Formula, Method, Calculated lowest direct bandgap [eV]
beta-potassium hexafluoroaluminate, PBE0, 9.46